{"formula": "titanium niobium aluminum carbide (Ti3Nb3Al2C4)", "sg": "P3m1, No. 156", "case": "+0.5% biaxial strain in the (0001) plane", "xc": "GGA-PBEsol", "near-Fermi-level density of states (DOS, window half-width ≈ 0.4 eV) [states/eV per atom]": 0.326, "total energy per atom referenced to zero strain [meV per atom]": 0.658, "average in-plane stress (tensile positive) [GPa]": 1.845}
{"formula": "RuCu3Al8 intermetallic", "sg": "C222, No. 21", "case": "+1% biaxial strain in the (010) plane", "xc": "LDA", "near-Fermi-level density of states (DOS, window half-width ≈ 0.4 eV) [states/eV per atom]": 0.406, "average in-plane stress (tensile positive) [GPa]": 1.628}